First-principles data

2H delafossite copper indium oxide (+1.2% shear strain between [11-20] and [0001]) was studied in PBE0, where its theoretical minimum vertical band gap equals 3.185 eV.
A 2D sheet of ordered W₀.₅Mo₀.₅S₂ was studied in PBE0@PBE, where its theoretical minimum vertical band gap equals 3.087 eV.